* bare Al(111), Si atom (in Cl3Si; bonded to 3 Cl, and to Al of the surface) of the adsorbed product of the step SiCl4 → SiCl3* + Cl*, coverage 0.91 per nm²: RPBE ΔSCF on r²SCAN+rVV10 geometries (remark: not checked against measurements; the product may have lower forms) work-function-corrected Si 2p3/2 binding energy shift vs. Si with 4 bonded Cl neighbours in SiCl<sub>4</sub> vapour (Φ of the adsorbate-free surface added) -4.49 eV